{"compound": "gas-phase protolysis Pt(acac)2 + HI → Pt(acac)I + Hacac", "system": "Hacac: acetylacetone (enol), acac: acetylacetonate", "method": "ωB97X-D3(BJ)", "interatomic distance R(Pt-I) of the newly created bond in the first product [Å]": 2.49, "Mayer bond order of the new Pt-I bond in the first product": 1.05, "q_Hirshfeld(Pt) in product 1 [e]": 0.19, "new H–O bond length in the second product [Å]": 1.01, "H-O Mayer BO (bond formed, product 2)": 0.86}
{"compound": "gaseous PtI2", "method": "PBE0-D3(BJ)", "remark": "spin-orbit coupling is treated only roughly", "d_Pt-I (central atom-ligand bond) [Å]": 2.443, "q(Pt) of the central atom, IAO [e]": 0.26, "q_Bader(Pt), central atom [e]": 0.11}